tungsten bronze sodium barium niobate in P4bm; r2SCAN+SOC; spin splitting of the valence band: 0.00 meV; SOC-induced conduction-band spin splitting: 8 meV; conduction band spin splitting parameter αc: 0.10 eV Å
monoclinic gadolinium aluminium borate in C2; DFT-r2SCAN; Weiss constant θ: 0.12 K
tetragonal BaMoO3 in P4/mmm; r2SCAN+U; average net Bader charge per Ba atom: 1.58 e; average net Bader charge per Mo atom: 2.30 e; average net Bader charge per O atom: -1.29 e
monoclinic SrLa5Bi6 in C2/m; r2SCAN+rVV10; average atomic basin volume of strontium from Bader analysis: 21.1 Å3; average atomic basin volume of lanthanum from Bader analysis: 25.4 Å3; average atomic basin volume of bismuth from Bader analysis: 48.9 Å3
tetragonal Tl2RuCl6 in I4/mmm; r2SCAN+rVV10; average electron effective mass: 5.50 m_e
tetragonal SrCoAuP in P4/nmm; DFT-r2SCAN; Sr-4d N(EF) per eV per Sr atom: 0.45; Co-3d N(EF) per eV per Co atom: 0.75; Au-5d N(EF) per eV per Au atom: 0.050; P-3p N(EF) per eV per P atom: 0.34
orthorhombic Ba4As2O in Cmce; r2SCAN+rVV10; elastic constant C11: 75.5 GPa; elastic constant C12: 22.4 GPa; elastic constant C13: 32.0 GPa; elastic constant C22: 72.1 GPa; elastic constant C23: 35.0 GPa; elastic constant C33: 57.8 GPa
orthorhombic NbVB3 in Cmcm; DFT-r2SCAN; resistivity–mean free path product along the worst axis: 13.5 ×10⁻¹⁶ Ω m²
tetragonal Na2U2SiO8F2 in I4_1/amd; r2SCAN shifted to the HSE06 gap; n(0): 1.73; electronic contribution to the dielectric constant: 3.00; n(589 nm): 1.77; birefringence in the long-wavelength limit: 0.109; Δn(589 nm): 0.115; νd: 30
orthorhombic BaMgH3F in Cmcm; DFT-r2SCAN; Ba 5p orbital occupancy per atom: 6.0; occupied Ba 5p band center relative to the valence band maximum: -12.46 eV; H 1s orbital occupancy per atom: 1.6; occupied H 1s band center relative to the valence band maximum: -2.38 eV; F 2p orbital occupancy per atom: 5.8; occupied F 2p band center relative to the valence band maximum: -5.65 eV
triclinic CuNiSe2 in P-1; DFT-r2SCAN; unsigned quadrupole coupling constant (QCC) of Ni: 22.1 MHz; highest-frequency Ni NQR line: 11.5 MHz
rhombohedral Ca2Cu5Au12 in R-3m; DFT-r2SCAN; Ca-3d N(EF) per eV per Ca atom: 0.23; Cu-3d N(EF) per eV per Cu atom: 0.095; Au-5d N(EF) per eV per Au atom: 0.081
monoclinic ordered Hf1.5Zr1.5Pt2 in Pm; DFT-r2SCAN; Fermi-level density of states: 0.93 per eV per atom
tetragonal MgIr2B2 in I4/mmm; DFT-r2SCAN; Fermi-level density of states: 0.13 per eV per atom
tetragonal Ca3Mg4 in I4/mmm; DFT-r2SCAN; spectral width of the hyperbolic regime: 0.00 eV; mean imaginary dielectric constant ε₂ due to interband transitions at wavelengths of 800 to 2500 nm: 32
orthorhombic Sr3Pd4P4 in Pmmm; DFT-r2SCAN; reflectance at a wavelength of 450 nm: 36 %; reflectance at a wavelength of 550 nm: 32 %; reflectance at a wavelength of 633 nm: 39 %; reflectance at a wavelength of 650 nm: 39 %